Calculated properties

compound; space group; system; theory; p-type carrier mobility at 900 K computed with AMSET [cm2/V·s]; μh (AMSET, 900 K, second-best axis) [cm2/V·s]; fraction of hole scattering due to polar phonons in the pure crystal at 900 K [%]; Fröhlich scattering rate for holes in the pristine material at 900 K [per ps]; hole mobility at p = 10¹⁹ cm⁻³ and 900 K (AMSET) [cm2/V·s]; AMSET electrical conductivity at 900 K for a hole concentration of 10¹⁹ cm⁻³ [S/cm]
rhombohedral YBi3Te6; R-3m, rhombohedral; temperature: 900, bands: hse06, carriers: holes, doping: 19; AMSET without the carriers' screening of phonons (r2SCAN's bands fitted to HSE06's, with spin-orbit coupling); 4; 5; 91; 291.7; 4; 10
triclinic ordered SiTe0.5S0.5; P1, triclinic; temperature: 900, bands: hse06, carriers: holes, doping: 19; AMSET without the carriers' screening of phonons (r2SCAN's bands fitted to HSE06's, with spin-orbit coupling); 7; 4; 85; 185.4; 7; 11
Ag2MgGeTe4; I-4; temperature: 900, bands: hse06, carriers: holes, doping: 19; AMSET without the carriers' screening of phonons (r2SCAN's bands fitted to HSE06's, with spin-orbit coupling); 26; 25; 87; 84.4; 22; 35
cubic tin diselenide; Fd-3m, cubic; temperature: 900, bands: hse06, carriers: holes, doping: 19; AMSET without the carriers' screening of phonons (r2SCAN's bands fitted to HSE06's, with spin-orbit coupling); 3; 3; 89; 412.5; 3; 5